Calculated properties

Task: estimate the MACE-MPA-0 (machine-learned potential) result for Cu4CdBaO6 (C2/m, monoclinic) (remark: doubtful: the cell and its end members may not have kept one structure).
Answer: ΔH_mix relative to BaCu2O3 (Cmmm) and CdCu2O3 (Cmmm) 44.88 meV per atom